Simulation summary

TlGeCl₃ (P2₁/m) by r2SCAN+rVV10 -> electron effective mass 1.00 m0
Ag₂MnSnCl₆ (R-3) by r2SCAN+U+rVV10 -> shortest Mn–Cl bond length 2.54 Å, shortest Ag–Cl bond length 2.64 Å, shortest Sn–Cl bond length 2.83 Å
Ag₄AuGa₃ (I4/mmm) by r2SCAN meta-GGA -> EFG V_zz (Ag) 1.40 ×10²¹ V/m², (V_xx − V_yy)/V_zz at the Ag site 0.88
HfRhGe (Pnma) by r2SCAN meta-GGA -> electron occupation of the 4p subshell per germanium atom 3.0, barycentre of the filled part of the Ge 4p band referenced to the Fermi energy -3.78 eV